Calculated properties

Crystal & Symmetry & Case & Theory & Remark & Result \\
\hline
Fe$_{2}$Ni$_{3}$Pt$_{2}$ & C2/m & - & BEEF-vdW & - & near-Fermi-level density of states (DOS, window half-width ≈ 0.2 eV) 0.916 states/eV per atom; spin polarization around the Fermi energy -65.46 %; largest atomic spin magnetic moment 2.809 Bohr magnetons \\
(11-20)-oriented AuInSb surface & P3m1 & 10.1 Å thick & DFT (LDA) & - & near-Fermi-level density of states (DOS, window half-width ≈ 0.2 eV) 0.520 states/eV per atom \\
(010)-oriented MgRhSi$_{2}$ surface & Cmcm & 17.9 Å thick & DFT-PBEsol & - & near-Fermi-level density of states (DOS, window half-width ≈ 0.2 eV) 0.247 states/eV per atom \\
(001)-oriented Hf$_{2}$N$_{3}$Zr$_{2}$ surface & C2/m & 10.8 Å thick & HSE12s+SOC & - & near-Fermi-level density of states (DOS, window half-width ≈ 0.2 eV) 0.327 states/eV per atom \\
(100)-oriented Co$_{5}$FeNi$_{2}$ surface & I4/mmm & 6.9 Å thick & DFT-PBEsol & - & near-Fermi-level density of states (DOS, window half-width ≈ 0.2 eV) 1.237 states/eV per atom; spin polarization around the Fermi energy -71.13 %; largest atomic spin magnetic moment 2.871 Bohr magnetons \\
SrGa6 & P4/nbm & (101) surface, 7.2 Å film & HISS & doubtful & near-Fermi-level density of states (DOS, window half-width ≈ 0.2 eV) 0.311 states/eV per atom \\
(100)-oriented CoNi$_{2}$Si$_{5}$V surface & Imm2 & 7.6 Å thick & r2SCAN+rVV10 & - & near-Fermi-level density of states (DOS, window half-width ≈ 0.2 eV) 0.347 states/eV per atom \\
(10-10)-oriented InPtSr surface & P-62m & 13.1 Å thick & DFT-HSE06 & doubtful & near-Fermi-level density of states (DOS, window half-width ≈ 0.2 eV) 0.455 states/eV per atom \\
(001)-oriented BaCuSi surface & P2$_{1}$3 & 9.8 Å thick & HISS & - & near-Fermi-level density of states (DOS, window half-width ≈ 0.2 eV) 0.461 states/eV per atom \\
RuRhNi2 & I-4m2 & (100) surface, 5.4 Å film & DFT-HSE06 & - & near-Fermi-level density of states (DOS, window half-width ≈ 0.2 eV) 0.832 states/eV per atom \\
AgCu$_{5}$Pt$_{4}$ & - & slab cut parallel to the (101) plane, thickness ≈ 8 Å, indexed as {501} in the underlying tetragonal cell, Ni substituted for the outermost Cu & DFT-HSE06 & - & near-Fermi-level density of states (DOS, window half-width ≈ 0.2 eV) 0.360 states/eV per atom; spin polarization around the Fermi energy -3.00 %; largest atomic spin magnetic moment 1.031 Bohr magnetons \\
(001)-oriented CoHfSi$_{2}$ surface & Cmcm & 3.9 Å thick & DFT-PBEsol & doubtful & near-Fermi-level density of states (DOS, window half-width ≈ 0.2 eV) 0.801 states/eV per atom \\